Simulation summary

Calculations on diffusion of the interstitial B along the (112)[1-10] symmetric tilt grain boundary in θ-CuAl2 with DFT-r2SCAN (remark: not checked against measurements) yield a segregation energy from the same defect in bulk CuAl2 (negative if bound) of 0.00 eV.